First-principles data

With HSE06, we obtain for CrRuO4 (I4_1md, No. 109) a calculated band gap of 0.4 eV.

With r2SCAN+rVV10, we obtain for Ru3Te5 (Cmc2_1, No. 36) a density of 8.78 g/cm³, an energy above competing phases of 51 meV/atom, a cohesive energy of 4.41 eV/atom and a states at Fermi level of 0.12 per eV per atom.

With r2SCAN, we obtain for Sc2WB6 (R-3m, No. 166) a volume of 9 Å³/atom.

With r2SCAN+U, we obtain for CaTi2O4 (Pmmn, No. 59) a largest atomic moment of 0.65 μB, a magnetisation of 0.00 T and a lead of parallel spins over the best other order of -37 meV per magnetic atom.

With r2SCAN, we obtain for Ta3WMn4 (Im-3m, No. 229) a bulk modulus of 268 GPa.

Calculations on Na2FeRh3O7 (P6_3/mmc, No. 194) with r2SCAN+U yield a bulk modulus of 155 GPa.

Calculations on Cr4Si (R-3m, No. 166) with r2SCAN yield a magnetic moment of 0.0 μB/atom.

Calculations on TiCF7 (P2_1/c, No. 14) with r2SCAN+U+rVV10 yield a volume of 12 Å³/atom.

With HSE06, we obtain for Rb2BaTe2O8 (R-3m) a calculated least direct gap of 4.73 eV.

With r2SCAN, we obtain for Sc6Ge (P6_3/m, No. 176) a volume of 22 Å³/atom.

Calculations on Nb12MnIr3 (Fm-3, No. 202) with r2SCAN yield a density of 10.64 g/cm³, an energy above competing phases of 2 meV/atom, a cohesive energy of 6.73 eV/atom and a states at Fermi level of 0.62 per eV per atom.

Calculations on Sc2MoN4 (Pmma, No. 51) with r2SCAN yield a density of 4.55 g/cm³ and a cohesive energy of 6.03 eV/atom.

With r2SCAN, we obtain for antifluorite rubidium(I) oxide (Fm-3m, No. 225) a density of 4.04 g/cm³, an energy above competing phases of -129 meV/atom and a cohesive energy of 2.50 eV/atom. In experiments on Rb2O (Fm-3m), the density is 4.05 g/cm³ (fluorite, X-ray) and the cohesive energy is 179.8 kcal/mol, or 2.599 eV per atom (experimental atomization energy per formula unit).

Calculations on ZrWO5 (Pnma, No. 62) with r2SCAN+rVV10 yield a density of 4.36 g/cm³, an energy above competing phases of 105 meV/atom and a cohesive energy of 6.95 eV/atom.

With r2SCAN+rVV10, we obtain for cadmium tellurite (Pnma, No. 62) a formation energy of -1.3 eV/atom. Experiment gives CdTeO3 (phase not stated) a formation enthalpy of -645.6 kJ/mol (crystalline).

With r2SCAN, we obtain for Mo2SiO6 (P2_1, No. 4) a formation energy of -2.4 eV/atom.